According to r2SCAN, Sb4O4SeTe (C2/m) (remark: doubtful) has a hole effective mass (harmonic mean over directions) of 0.525 m_0.
According to SevenNet-0 (machine-learned potential), WMoN2 (Cc) has a formation energy of -0.38 eV atom⁻¹.